{"compound": "Pm-3m Ni3Si(100) on P42/nmc ZrO2(001)", "method": "r2SCAN+rVV10", "remark": "this method failed a lab check: work of separation", "work of interfacial separation [J/m²]": 2.00}